First-principles data

- SiOCH, modeled as methylated amorphous SiO2 with 2.8 Si-CH3 and 1.4 OH per nm², reaction O-H* + HfCp(NMe2)3 → O-Hf(C5H5)(NMe2)2* + HNMe2 (HfCp(NMe2)3 = (cyclopentadienyl)tris(dimethylamido)hafnium), supercell area 1.45 nm², p_gas = 10 Pa: transition-state theory on HSE06-D3(BJ)//r²SCAN+rVV10 (remark: r2SCAN+rVV10 missed its lab check on sticking probabilities; one patch of a glass that a learned potential made; the slab may have a lower form) log10 of the net rate per site in s⁻¹, ignoring competing reactions (150 °C) 4.1, log10 of the net rate per site in s⁻¹, ignoring competing reactions (250 °C) 4.1, log10 of the net rate per site in s⁻¹, ignoring competing reactions (350 °C) 3.8, log10 of the net rate per site in s⁻¹, ignoring competing reactions (450 °C) 3.1